DFT results

Task: estimate the GGA-PBEsol result for κ-Fe$_3$AlC (Pm$\bar{3}$m).
Answer: crystal density 6.816 g/cm³